{"formula": "m-zirconium oxide", "case": "Fe on the Zr site, charge -1, spin 5/2, about C1 symmetry, nucleus: Zr with 7 O at 2.03 to 2.31 Å, 3.83 Å from the atom with the most spin", "xc": "r²SCAN on HSE06 geometries", "remark": "hardly checked against measurements for such a metal; the isotropic part is numerically unsure by about 3 MHz; the isotropic part lacks core polarization; in a test radical the isotropic part was over 25% off the all-electron value", "isotropic ⁹¹Zr HFCC [MHz]": -3.38}